HSE06 predicts that Hf on Zr's site next to Nb on Zr's site in monoclinic ZrO2 (space group P21/c) (charge -1, spin 1, about C1 symmetry, nucleus: Nb with 7 O at 2.11 to 2.28 Å, part of the defect and with the most spin) (remark: transition-metal guests' couplings missed their lab check; the orbital term is left out, and may be large) has an anisotropic hyperfine constant b of ⁹³Nb (A∥ = a + 2b) of 25.2 MHz.